Compound, Symmetry, System, Theory, Remark, Result
Ti2AlC MAX phase, P63/mmc, "N substituting for C, 1 in 8", DFT-PBEsol, -, DOS near EF (about ±0.4 eV) 0.388 states/eV per atom
CoCrVNb, I4/mmm, -, PET-OMat-S (machine-learned potential), -, transverse elastic wave velocity in the polycrystal 2.700 km s⁻¹; Debye temperature derived from elastic moduli 380.2 K
hexagonal hafnium diboride, -, "neutral O interstitial defect, 24-atom supercell", DFT (LDA), -, DOS near EF (about ±0.4 eV) 0.152 states/eV per atom
SnGeTe2 (010) surface, Cm, film thickness 10.7 Å, DFT-HSE06, -, E_vac − E_VBM 4.7 eV
Zn4AuRh3, Pmmm, "Ni incorporated on the Au sublattice, 1 out of 4", r2SCAN+rVV10, -, substitutional energy 0.2 eV
Ni4MgO8, R-3m, -, WC, "doubtful: the moment doesn't fit the electron count, so bands are partly filled on this k-mesh", calculated energy gap between occupied and unoccupied states 0.000 eV
Ga2AlIr3Sr3Ba3, Cm, -, PET-OMat-S (machine-learned potential), -, shear modulus (VRH average) 6.78 GPa; VRH-averaged elastic modulus E 17.95 GPa; highest Gamma-point phonon wavenumber of the calculated cell 312.0 cm⁻¹; ΔE_mix vs. R3m BaSrIrGa and R3m BaSrIrAl -1.972 meV/atom; ν_VRH 0.323; longitudinal wave velocity of the polycrystalline aggregate 2.145 km s⁻¹
In2Au2Sn, P-3m1, "Cu substituting for Au, 1 in 12", DFT-HSE06, -, DOS near EF (about ±0.4 eV) 0.376 states/eV per atom
FeYF6, C2/m, "sheet, 1-layer-thick film", r2SCAN+rVV10, -, CBM depth below vacuum 6.0 eV
rubidium indium molybdate (RbInMo2O8), P-3m1, "neutral O vacancy defect (3-fold site), 36-atom supercell", r2SCAN+rVV10, -, calculated largest spacing between adjacent energy levels near the Fermi level 2.729 eV; calculated energy gap between occupied and unoccupied states 2.729 eV
CaMg5Sn6, -, "(010) film, about 14 Å thick ({110} on the underlying tetragonal axes)", HSE03, -, work function φ 3.8 eV
Au2Mg2Ba2Si3Ge, C2, -, MS2, doubtful: it includes the strain energy of another functional's geometry, formation energy per atom -0.4 eV per atom
NiPt2V, F222, -, r2SCAN+rVV10, -, DOS near EF (about ±0.4 eV) 0.946 states/eV per atom
In2La6N, -, "(111) film, thickness t ≈ 12 Å (ordered-cell indices)", DFT-HSE06, -, calculated band-gap energy 0.0 eV
CaAgTeCl, C2/m, -, rev-vdW-DF2, -, harmonic mean of the directional hole effective masses 0.508 m_e
CaSbO4, P-1, -, DFT-PBEsol, -, volume per atom 14 Å³ per atom